Computed values

| crystal | symmetry | case | method | remark | result |
|---|---|---|---|---|---|
| WAs2 | C2/m | r2SCAN structure, axes b < c < a | PBEsol + Boltzmann transport with a constant mean free path | the same calculation in r2SCAN missed its lab check; a component's sign depends on the scattering that is assumed; so anisotropic that a polycrystal's value can lie far from the mean | ordinary weak-field Hall coefficient at 295 K (negative if electron-like) (averaged over directions) -1.84 ×10⁻¹⁰ m³/C |
| scandium rhodium silicide ScRhSi | Pnma | crystal structure from r2SCAN, cell edges b, a, c in order of increasing length | PBEsol + Boltzmann transport with a constant mean free path | the same calculation in r2SCAN missed its lab check; the mean Hall coefficient's sign depends on the scattering that is assumed | ordinary weak-field Hall coefficient at 295 K (negative if electron-like) (field along a) 2.37 ×10⁻¹⁰ m³/C; ordinary weak-field Hall coefficient at 295 K (negative if electron-like) (field along b) 1.49 ×10⁻¹⁰ m³/C; ordinary weak-field Hall coefficient at 295 K (negative if electron-like) (field along c) -5.27 ×10⁻¹⁰ m³/C; ordinary weak-field Hall coefficient at 295 K (negative if electron-like) (averaged over directions) -0.469 ×10⁻¹⁰ m³/C |
| barium germanide BaGe$_3$ | P6$_3$/mmc | r²SCAN geometry | PBEsol + Boltzmann transport with a constant relaxation time | the same calculation in r2SCAN missed its lab check on Hall coefficients for a constant mean free path; so anisotropic that a polycrystal's value can lie far from the mean | ordinary weak-field Hall coefficient at 295 K (negative if electron-like) (field along a) -0.817 ×10⁻¹⁰ m³/C; ordinary weak-field Hall coefficient at 295 K (negative if electron-like) (field along c) -20.8 ×10⁻¹⁰ m³/C; ordinary weak-field Hall coefficient at 295 K (negative if electron-like) (averaged over directions) -7.47 ×10⁻¹⁰ m³/C |
| Ca-Pd-Ag compound Ca$_2$Pd$_2$Ag | Immm | relaxed using the r2SCAN functional, a the shortest axis and c the longest | PBEsol + Boltzmann transport with a constant mean free path | the same calculation in r2SCAN missed its lab check | ordinary weak-field Hall coefficient at 295 K (negative if electron-like) (field along a) -2.85 ×10⁻¹⁰ m³/C; ordinary weak-field Hall coefficient at 295 K (negative if electron-like) (field along b) -4.53 ×10⁻¹⁰ m³/C; ordinary weak-field Hall coefficient at 295 K (negative if electron-like) (field along c) -1.94 ×10⁻¹⁰ m³/C; ordinary weak-field Hall coefficient at 295 K (negative if electron-like) (averaged over directions) -3.11 ×10⁻¹⁰ m³/C |
| C14 Laves phase BaMg$_2$ | - | r²SCAN geometry | r2SCAN + Boltzmann transport with a constant relaxation time | this method missed its lab check on Hall coefficients for a constant mean free path; so anisotropic that a polycrystal's value can lie far from the mean | ordinary weak-field Hall coefficient at 295 K (negative if electron-like) (field along a) 5.51 ×10⁻¹⁰ m³/C; ordinary weak-field Hall coefficient at 295 K (negative if electron-like) (field along c) 4.41 ×10⁻¹⁰ m³/C; ordinary weak-field Hall coefficient at 295 K (negative if electron-like) (averaged over directions) 5.15 ×10⁻¹⁰ m³/C |
| palladium thallium selenide Pd$_3$Tl$_2$Se$_2$ | R$\bar{3}$m | r²SCAN geometry | r2SCAN + SOC + Boltzmann transport with a constant mean free path | the same calculation in r2SCAN missed its lab check | ordinary weak-field Hall coefficient at 295 K (negative if electron-like) (field along a) 0.374 ×10⁻¹⁰ m³/C; ordinary weak-field Hall coefficient at 295 K (negative if electron-like) (field along c) -5.03 ×10⁻¹⁰ m³/C; ordinary weak-field Hall coefficient at 295 K (negative if electron-like) (averaged over directions) -1.43 ×10⁻¹⁰ m³/C |
| zirconium copper silicide Zr$_3$Cu$_4$Si$_6$ | I4/mmm | r²SCAN geometry | PBEsol + Boltzmann transport with a constant mean free path | the same calculation in r2SCAN missed its lab check; so anisotropic that a polycrystal's value can lie far from the mean | ordinary weak-field Hall coefficient at 295 K (negative if electron-like) (field along a) 2.11 ×10⁻¹⁰ m³/C; ordinary weak-field Hall coefficient at 295 K (negative if electron-like) (field along c) 1.81 ×10⁻¹⁰ m³/C; ordinary weak-field Hall coefficient at 295 K (negative if electron-like) (averaged over directions) 2.01 ×10⁻¹⁰ m³/C |
| Zr5AgIn3 | P63/mcm | r2SCAN structure | r2SCAN + SOC + Boltzmann transport with a constant mean free path | the same calculation in r2SCAN missed its lab check; a component's sign depends on the scattering that is assumed; so anisotropic that a polycrystal's value can lie far from the mean | ordinary weak-field Hall coefficient at 295 K (negative if electron-like) (field along a) 0.647 ×10⁻¹⁰ m³/C; ordinary weak-field Hall coefficient at 295 K (negative if electron-like) (field along c) 5.55 ×10⁻¹⁰ m³/C; ordinary weak-field Hall coefficient at 295 K (negative if electron-like) (averaged over directions) 2.28 ×10⁻¹⁰ m³/C |